Calculated properties

- C2 Co1 La1 (space group Amm2), rhodium substituting for cobalt (Rh_Co), substituted fraction x = 1/8: HSE06 density of states within about 0.4 eV of the Fermi level 0.115 states/eV per atom
- Mo3Se3I (space group R-3), neutral Mo interstitial, 28-atom cell, from the pure elements: PBEsol formation energy 1.60 eV
- WRuNiSi3 (space group R3m): HSE06 theoretical band gap 0.43 eV
- Ge3 O8 Sn1 (space group C2), gallium substituting for germanium (Ga_Ge) (site 2 of 2), substituted fraction x = 1/6: r²SCAN net spin moment of the cell 1 μB, largest spin moment on one atom 0.211 μB
- Br6 Cd1 Mn2 (space group P-31m): BEEF-vdW mean electron effective mass 2.74 electron masses
- Ga4 Pt1 Sr2 Zn3 (space group P-4m2), neutral platinum on the zinc site (Pt_Zn) (5-fold site), pure-element reservoirs, 30-atom supercell: PET-OMat-S (machine-learned potential) formation energy -1.40 eV
- Al2 P1 Sb1 (space group Pmc2_1): PET-OMat-S (machine-learned potential) formation energy -0.34 eV per atom
- Al1 Ge3 Ni4 Sr2 (space group P-4m2): PBEsol density of states within about 0.4 eV of the Fermi level 0.685 states/eV per atom
- Nb2 Ta1 Zr1 (space group P4/mmm): r²SCAN formation energy 0.07 eV per atom
- Pb5 Se3 Sn1 Te3 (space group Cm), neutral selenium monovacancy (V_Se) (site 1 of 3), pure-element reservoirs, 36-atom supercell: PBEsol formation energy 2.31 eV
- Pd4 Te1 (space group P-42_1c): LDA (VWN) theoretical band gap 0.00 eV
- Cd1 O2 Zn1 (space group R3m), chlorine substituting for oxygen (Cl_O) (next to 3 Cd and 1 Zn), substituted fraction x = 1/16: r²SCAN substitution energy 1.28 eV
- In2 Mn1 S6 Zr2 (space group C2/m): PBEsol+DMFT (remark: not the ground state) largest lasting moment of a d shell in the paramagnet 4.734 μB, largest instantaneous moment of a d shell 4.762 μB
- Co2 In4 Sc5(100) (space group Pbam), slab thickness = 11.2 Å: SG4 (remark: doubtful: it includes the strain energy of another functional's geometry) surface energy 1.41 J/m²
- Ba1 Ga1 Mg1 Sn2 (space group I-4m2): r²SCAN density of states within about 0.2 eV of the Fermi level 0.458 states/eV per atom
- Ga2 La1 Pd2 Sc1(10-10) (space group P-3m1), slab thickness = 7.7 Å: BLYP (remark: doubtful: it includes the strain energy of another functional's geometry) surface energy 0.85 J/m²
- Ag2 Ba3 (space group R-3), lithium substituting for silver (Li_Ag), substituted fraction x = 1/12: r²SCAN substitution energy 0.66 eV
- Nb1 Sb1 Zr1(100) (space group Pnma), slab thickness = 14.7 Å: r2SCAN+SOC density of states within about 0.2 eV of the Fermi level 0.638 states/eV per atom
- Cu1 Ti1 Zr2(110) (space group P4/mmm), slab thickness = 4.3 Å: HSE06 (remark: doubtful: it includes the strain energy of another functional's geometry) surface energy 1.56 J/m²
- K1 Rh1 Se2(11-20) (space group R3m), slab thickness = 7.7 Å: mBEEF (remark: doubtful: it includes the strain energy of another functional's geometry) surface energy 0.57 J/m²
- Mg1 Se2 Zn1 (space group P3m1), phosphorus substituting for selenium (P_Se) (next to 1 Mg and 3 Zn), substituted fraction x = 1/18: PBEsol (remark: doubtful) net spin moment of the cell 0.183 μB, largest spin moment on one atom 0.028 μB
- rock-salt cadmium(II) selenide, platinum substituting for cadmium (Pt_Cd), substituted fraction x = 1/27: r²SCAN theoretical gap between filled and empty levels 0.000 eV
- Lu4 O9 Sr3 (space group R3), erbium substituting for lutetium (Er_Lu) (site 1 of 4), substituted fraction x = 1/8: r²SCAN net spin moment of the cell 3 μB, largest spin moment on one atom 2.924 μB
- Sr2PdAg (space group P21/m), (010) surface, 4.6 Å film: HISS (remark: doubtful) density of states within about 0.2 eV of the Fermi level 0.565 states/eV per atom
- Ag1 Pt12 Zn3 (space group P4/mmm), neutral silver on the zinc site (Ag_Zn) (site 1 of 2), supercell of 32 atoms: r2SCAN+SOC density of states within about 0.4 eV of the Fermi level 0.759 states/eV per atom
- Pd1 Si1 Zr1 (space group Pnma), tin substituting for palladium (Sn_Pd), substituted fraction x = 1/8: PET-OMat-S (machine-learned potential) substitution energy 2.30 eV
- Ca1 I4 Sr1 (space group P2/m), tellurium substituting for iodine (Te_I) (next to 1 Ca and 2 Sr), substituted fraction x = 1/16: LDA net spin moment of the cell 1 μB, largest spin moment on one atom 0.597 μB
- As2 Cu1 Zr6(10-10) (space group P-62m), slab thickness = 12.8 Å: r2SCAN+SOC work function 3.66 eV
- HfTaGe (space group I4/mmm): MACE-MPA-0 (machine-learned potential) shear modulus (Hill average) 60.15 GPa, Young's modulus (Hill average) 160.6 GPa, elastic constant C11 197.3 GPa, elastic constant C12 175.3 GPa, elastic constant C13 107.1 GPa, elastic constant C33 289.4 GPa
- Mg3BN3 (space group P63/mmc), Ta substituting for Mg (3-fold site), 1 in 24: r²SCAN lattice constant a 3.571 Å, lattice constant c 15.70 Å, mean distance from the doped site to its 3 nearest neighbours 2.074 Å, change in volume per atom 0.145 %
- hafnium(IV) sulfide (HfS2) (space group R-3m), 2D slab, thickness of 3 layers: HSE12 electron affinity 4.91 eV
- Hf2 N1 Zr1 (space group Cmmm), boron substituting for nitrogen (B_N), substituted fraction x = 1/9: HSE06 density of states within about 0.4 eV of the Fermi level 0.417 states/eV per atom